Simulation summary

With optB86b-vdW, we obtain for Ni₅PdGe₃ (space group Amm2) (remark: doubtful: it includes the strain energy of another functional's geometry) a mixing enthalpy with respect to P-62m Pd₂Ge and P-62m Ni₂Ge of 36.80 meV atom⁻¹.